Calculated properties

When a vacuum-separated ZrO2 (001) slab containing 6 cation planes and constructed from the non-centrosymmetric orthorhombic structure (space group Pca2_1) (polar axis along c, 1×2 supercell (53 Å²) with 2 OH⁻ adsorbed on the positive surface and 2 H⁺ on the negative surface, 2 Gd substituting for Zr and 1 oxygen vacancy, dopants in the outermost cation layer of the positive polar surface) is calculated with r2SCAN+rVV10 (remark: not checked against measurements; includes a lasting rearrangement of the host), the average bond-vector change from doping in cation layer 1, counting from the positively polarized face is 0.72 angstrom, the average bond-vector change from doping in cation layer 2, counting from the positively polarized face is 0.26 angstrom, the average bond-vector change from doping in cation layer 3, counting from the positively polarized face is 0.08 angstrom, the average bond-vector change from doping in cation layer 4, counting from the positively polarized face is 0.03 angstrom, the average bond-vector change from doping in cation layer 5, counting from the positively polarized face is 0.02 angstrom and the average bond-vector change from doping in cation layer 6, counting from the positively polarized face is 0.01 angstrom.
We ran DD-PBE0 on HSE06 geometries on an antimony atom occupying a gallium lattice site (Sb_Ga) in monoclinic Ga2O3 (charge +1, spin 1/2, on the Ga site with 6 O at a mean 2.00 Å, about Cs symmetry, nucleus: Ga with 4 O at 1.82 to 1.89 Å, 3.51 Å from the atom with the most spin, mean of 3 alike) (remark: this charge is never the stable one) and found that its ⁶⁹Ga quadrupolar coupling constant CQ is 21.1 MHz and its site spin magnetisation (Voronoi-cell integration) is 0.004 electrons.
When randomly placed Mo atoms on Ta sites in Ta (Im-3m) (12.0 per 100 lattice sites) is calculated with DFT (PBEsol), the density is 16.5 g/cm3 and the (V − V_perfect)/V_perfect at equal number of lattice sites (uncertainty ≥ 0.5 pp) is -1.8 %.
We ran HSE06 on r2SCAN+rVV10 geometries on a CuInP2S6-type monolayer of AgLaP2S6 (uniform polarization switching, lattice not relaxed along the path) (remark: not checked against measurements; not at this method's own saddle) and found that its uniform polarization reversal barrier is 155.84 meV per 10-atom cell.
When Rh_6 on hydroxylated monoclinic HfO2(-111), terminal OH density 2.3 nm⁻², bridging OH density 2.3 nm⁻² (most stable 3D or vertical isomer) is calculated with r2SCAN+rVV10, the minimum intra-cluster Rh-Rh bond length is 2.39 angstrom, the closest contact with a surface O atom is 2.05 angstrom, the Σq_Bader over the cluster atoms is 0.04 e, the net Hirshfeld spin moment of the cluster is 2.1 μB and the adhesion energy relative to the free cluster frozen in its supported geometry (positive = bound) is 6.64 eV.
When diamond (Fd-3m) with 3.12% of the C atoms replaced by In (5.5×10²¹ cm⁻³) (regularly spaced neutral dopants, constrained to the pristine r2SCAN cell, no SO coupling) is calculated with LAK on r2SCAN geometries (remark: not checked against measurements; its carriers are neither clearly free nor bound), the conduction-band shift ΔEc relative to the undoped crystal, aligned at the host cores is 0.166 eV, the band-unfolding weight of the CBM state is 73 % and the fraction of the conduction band edge state on indium is 5.5 %.
When a Cl atom (in Cl3Si; bonded to Si) of the adsorbed product of the step SiCl4 → SiCl3* + Cl* on clean (0001) surface of ruthenium (areal coverage of 0.99 per square nanometer) is calculated with r2SCAN ΔSCF on r2SCAN+rVV10 geometries (remark: its lab check passed, but had no case like this; the product may have lower forms), the Cl 2p3/2 binding energy (referenced to the Fermi level, calibrated to one measured line) is 199.16 eV.
When the vapor-phase ligand metathesis of WH(O)Cl3 with AlH3 giving WH2(O)Cl2 and AlH2Cl is calculated with CCSD(T)//ωB97X-D3(BJ) (ωB97X-V for some structures) (remark: not checked against measurements; its basis overbinds saddles with such heavy atoms, so the barrier is probably too low), the enthalpy of activation at 298 K (singlet pathway, from separated reactants) is -10.3 kJ/mol.
When the etch step (*Si)2(*SiH)Si• + HBr(g) → (*Si)2(*SiH)SiBr + H(g) (the dangling bond taking Br from HBr) on dimerized Si(100)-(2×1) with one terminal Si-H bond per dimer atom (in-plane cell area of 1.18 nm²) is calculated with RPBE//r2SCAN+rVV10 (remark: not checked against measurements), the binding energy of the reactant to the surface (negative if bound) is -0.07 eV, the net energy change from isolated reactants to isolated products is 0.51 eV, the energy of reaction from infinitely separated reactants to surface-bound products prior to desorption is 0.57 eV and the desorption energy of the gas-phase product is -0.06 eV.
When an O atom (bonded to 1 In and 2 Ga at 1.84 to 2.13 Å) in amorphous In-Ga-O with In:Ga = 2:1 (pristine, quenched model 5) is calculated with r2SCAN with semicore states (remark: such values missed their lab check; a learned potential made the glass), the oxygen-17 quadrupolar coupling C_Q is 5.80 MHz.
When Cd on In's site in bixbyite In2O3 (Ia-3) (charge +1, spin 1, on the In site with 6 O at a mean 2.19 Å, about C2 symmetry, nucleus: In with 6 O at 2.15 to 2.27 Å, 2.27 Å from the atom with the most spin, mean of 2 alike) is calculated with HSE06 hybrid DFT (remark: a lower, rearranged state exists; the isotropic part lacks core polarization), the ¹¹⁵In isotropic hyperfine constant is -40.4 MHz and the b(¹¹⁵In) (A∥ = a + 2b) is -0.72 MHz.
When a surface Ta atom (bonded to 5 N, and to O of the adsorbate; 0.6 Å below the adsorbate-free surface's top heavy atom) beside intact adsorbed AlMe2(OiPr) on distorted cubic TaN(100) without adsorbates (areal coverage of 0.65 per square nanometer) is calculated with PBEsol ΔSCF on r2SCAN+rVV10 geometries (remark: its lab check passed, but had no case like this; the thin slab distorts; the surface is metastable, as it has a lower form; the slab is probably too thin, so it may be 0.4 eV off; its calibration, in a metal, may not carry over), the Ta 4f7/2 binding energy (referenced to the Fermi level, calibrated to one measured line) is 23.83 eV.
When the reaction Ni(PF3)4(g) + 2 SiH2I2(g) → NiSi(s) + SiI4(g) + 4 PF3(g) + 2 H2(g) is calculated with r2SCAN+rVV10//rev-vdW-DF2 (remark: this method missed its lab check, putting depositions too far uphill), the electronic energy of reaction is 1.55 eV, the Gibbs free energy of reaction at 200 °C and 1 bar partial pressure of each gas is -1.36 eV, the Gibbs free energy of reaction at 300 °C and 1 bar partial pressure of each gas is -1.90 eV and the Gibbs free energy of reaction at 400 °C and 1 bar partial pressure of each gas is -2.44 eV.
We ran PBEsol ΔSCF on r2SCAN+rVV10 geometries on an In atom (bonded to 2 C and Cl, and to O of the surface) of intact adsorbed InMe2Cl on (101)-oriented α-cristobalite SiO2 with a single-silanol surface concentration of 4.9 × 10¹⁴ cm⁻² (areal coverage of 0.61 per square nanometer) (remark: its lab check passed, but had no case like this; its calibration, in a metal, may not carry over) and found that its In 3d5/2 core ionization energy (relative to the vacuum level of the surface with no adsorbate, calibrated using one experimental peak) is 450.57 eV.
When the reaction Hf-O + HBr → Hf-Br + H-O of one molecule with one Hf-O bond in amorphous Hf2Si2O5N2 (at one 2.02 Å bond picked for a low transition state, with the attacked Hf bonded to 3 O and 2 N, and the leaving O to 1 Si and 1 Hf at an angle of 104° to the bond) is calculated with r2SCAN on r2SCAN+rVV10 geometries (remark: not checked against measurements; a learned potential made the glass; the search is unsure in glasses with a metal), the pre-reactive complex energy relative to the separated reactants (free molecule and empty glass) is 0.85 eV.
When a manganese atom occupying a hafnium lattice site (Mn_Hf) in ordered Hf0.5Zr0.5O2 (Pc, No. 7) (polar orthorhombic phase, Hf and Zr in alternate (001) planes, charge +1, spin 2, about C1 symmetry, nucleus: O with 2 Hf at 2.01 to 2.23 Å and 1 Zr at 2.16 Å, 4.01 Å from the atom with the most spin) is calculated with HSE06 hybrid DFT (remark: a state with opposed spins is lower; the ground state is unsure), the smallest-magnitude principal value of the ¹⁷O hyperfine tensor is -0.10 MHz, the intermediate-magnitude principal value of the ¹⁷O hyperfine tensor is -0.16 MHz, the ¹⁷O HFC principal value Aii (greatest in magnitude) is -6.83 MHz and the core-polarization contribution to the ¹⁷O isotropic hyperfine coupling constant is 1.76 MHz.
When polar orthorhombic (Pca21) HfO2 with Ba on 6.25% of the cation sites and compensating vacancies on 3.12% of the O sites ((001) film at 0% biaxial strain, one quasi-random Hf30Ba2O62 cell, lowest unconstrained path found for polarization reversal in 32 formula units) is calculated with r2SCAN+rVV10 (remark: not checked against measurements), the barrier height for polarization switching is 25.4 meV per formula unit.
When platinum hopping between interstitial positions in tetragonal rutile SnO2 (path: the lowest for long-range travel along one line, charge +2) is calculated with r2SCAN meta-GGA (remark: not checked against measurements), the migration energy barrier is 1.10 eV, the migration volume (positive if pressure raises the barrier) is -0.3 Å^3, the rate of change of the diffusion barrier with equibiaxial tensile strain in the (001) plane is -21 meV/% and the strain derivative of the migration barrier for uniaxial stress along [100] (tensile strain positive) is -4 meV/%.
We ran LAK on r2SCAN geometries on an In atom (bonded to 5 O; 3.64 Å from the defect) at interstitial H (charge +1; as a hydroxyl; nearest metals Zn at 2.3 Å, Zn at 2.4 Å, In at 2.5 Å, Zn at 2.5 Å and Zn at 2.6 Å) in amorphous In-Zn-O with In:Zn = 1:2 (remark: such values missed their lab check, which had only other elements; a learned potential made the glass) and found that its ¹¹⁵In nuclear quadrupole coupling constant (C_Q) is 114 MHz.
We ran r2SCAN+rVV10 on polar orthorhombic (Pca2_1) ZrO2, Mg on 3.12% of cation sites, compensating O vacancies on 1.56% of O sites, uncompensated O vacancies on 1.56% of O sites (cell and ions relaxed to zero stress, single Zr31MgO62 SQS cell) (remark: not checked against measurements) and found that its computed bandgap energy (counting any defect levels) is 1.7 eV.
When a C atom (bonded to H, 2 C and Ir; one of 7 alike) of intact adsorbed (1,5-cyclooctadiene)(ethylcyclopentadienyl)iridium on Ir(111) slab with a p(2×2) array of O adatoms in threefold fcc positions (¼ monolayer) (areal coverage of 0.98 per square nanometer) is calculated with PBEsol ΔSCF on r2SCAN+rVV10 geometries (remark: not checked against measurements; the hole is probably overscreened in this small cell; a charge-transfer final state, so the main line may lie higher), the core-level C 1s binding-energy shift (relative to C bonded to H, 2 C and Ir in gaseous Ir(EtCp)(cod), a mean over 7 such atoms, after adding the adsorbate-free surface's work function) is 0.66 eV.
We ran DFT-LDA on La/Mo co-doped tetragonal ZrO2 (P42/nmc) with 12.5% La and 6.25% Mo on the cation sites (cell and ions relaxed to zero stress, single Zr26La4Mo2O64 SQS cell) (remark: the same calculation in r2SCAN+rVV10 missed its lab check; the tetragonal cell is distorted, and is tetragonal only on average) and found that its total energy relative to the ferroelectric orthorhombic phase (Pca21) is -47.7 meV per formula unit.
We ran DD-RSH-CAM on a strontium atom occupying an aluminum lattice site (Sr_Al) in AlSb (remark: spin-orbit coupling matters here, and is left out; this method missed its lab check) and found that its (0/−) thermodynamic transition level above the valence band edge is 0.61 eV and its (0/−) thermodynamic transition level below the conduction band edge is 1.18 eV.
When the band of the rock of CH2 bonded to C and Rh (one mode per cell) at the reacting site after the step ZnEt2 → ZnEt* + Et* on bare Rh(111) (1.0 nm² cell) is calculated with r2SCAN+rVV10 (remark: such values missed their lab check in r2SCAN+rVV10; the product may have lower forms), the harm. freq. is 608 cm^-1 and the harmonic frequency of the deuterated isotopologue (D replacing H) is 455 cm^-1.
When thermal ALD of TiN on N/Ti-terminated TiN(100) from Ti(CH3)2Cp2, then N2H4 (doses: 10 Pa for 2 s then 100 Pa for 10 s, with 5 s purges) is calculated with a mean-field microkinetic model on optB88-vdW//rev-vdW-DF2 (worse than guessing on published processes) (remark: this model missed its lab check; the model lacks some of a nitride's states, so a lack of growth may be false; the model has no sink for the precursor's carbon, so any that stays limits growth; no sign that the precursor is stable), the highest temperature of the ALD window, scanned from 50 to 400 °C is 400 °C.
We ran CCSD(T)//ωB97X-D3(BJ) on the gas-phase dissociative ionization e⁻ + Mg(OH)(OtBu) → Mg(OtBu) + OH⁺ + 2 e⁻ (remark: not checked against measurements) and found that its thermochemical reaction threshold ΔE(0 K) is 17.63 eV.
When the step edge parallel to [-12-10] (vicinal tilt toward (0001)) between (10-11) terraces of Co (P6_3/mmc, No. 194) (one-layer step derived from non-reconstructed vicinal (30-34), 14.5 Å terraces capped by a narrowly spaced plane pair, energetically preferred edge termination at the PBEsol level, its lowest-coordination site being Co with 7 nearest neighbors) is calculated with r2SCAN+rVV10 on rescaled PBEsol geometries (remark: such dipoles came out smaller than the few measured ones), the dipole moment per step-edge period μ_step (positive for a work function decrease) is 0.086 D.
We ran HISS on V_Si near the SiO2/4H-SiC(11-20) interface (in 4H-SiC at 0.7 Å from interface 1, a (3C, 1O)-coordinated site) (remark: one site in one model; the defect moves or rebonds away from this site; includes a wider rearrangement of the stack; the same calculation in HSE06 missed its lab check) and found that its position of the +2/+1 charge transition level relative to the valence-band maximum of 4H-SiC is 1.61 eV.
When an O atom (neighbours In at 2.12 Å (which has 5 O), In at 2.13 Å (5 O), Zn at 2.21 Å (5 O), In at 2.36 Å (6 O); 2.03 Å from the defect) at an O vacancy holding one H (charge +1; as H on metal; the missing O was bonded to 4 In; nearest metals In at 2.0 Å, In at 2.3 Å, In at 2.5 Å, In at 2.9 Å and Zn at 3.4 Å) in amorphous In-Zn-O with In:Zn = 5:1 is calculated with HSE06 on r2SCAN geometries (remark: such values missed their lab check; a learned potential made the glass), the oxygen-17 quadrupolar coupling C_Q is 3.53 MHz and the electric-field-gradient (EFG) asymmetry η is 0.80.
When the band of the O-H stretch of weakly hydrogen-bonded OH bonded to Ga (one mode per cell) at the reacting site before the step O-H* + Si(OEt)4 → O-Si(OEt)3* + EtOH on a-InGaZnO4 (6.9 OH/nm²) (simulation cell of 1.2 nm²) is calculated with r2SCAN+rVV10 (remark: one small patch, and a learned potential made the glass), the mean bond length ⟨r⟩ of the stretching bonds is 0.969 angstrom, the Cartesian interatomic force constant along the bond is 47.1 eV/Å² and the length of the H···O hydrogen bond is 2.21 angstrom.
We ran ωB97M-V/SMD//B3LYP-D4 on the aqueous cleavage of the Si-C bond of Si(OH)2-CH2 in the ring Si(OH)2CH2(SiH2CH2) (a cluster model of SiC or SiCO) by F⁻ (3 further explicit waters, etchant at 1 mol/L, associative path) (remark: this method missed its lab check) and found that its ΔE‡_elec(gas) contribution to ΔG‡ (25 °C) is -99.2 kJ/mol, its ΔΔG‡_solv (continuum model, 25 °C) is 89.9 kJ/mol, its ΔZPVE term in ΔG‡ (25 °C) is 14.6 kJ/mol, its thermal enthalpy correction to ΔG‡ (excluding ZPE) at 25 °C is -5.2 kJ/mol and its −TΔS contribution to ΔG‡ at 25 °C is 67.8 kJ/mol.
We ran ωB97X-D3(BJ) on the bimolecular oxidative-addition reaction between CoCl2(g) and HI(g) producing CoHCl2I(g) and found that its atomic charge of Co in the first reactant from Hirshfeld population analysis is 0.44 e, its I–H interatomic distance for the bond undergoing reaction in the second reactant is 1.61 angstrom, its Mayer bond order (MBO) of the reactive I–H bond in the second reactant is 0.99 and its Hirshfeld charge on I in the second reactant is -0.06 e.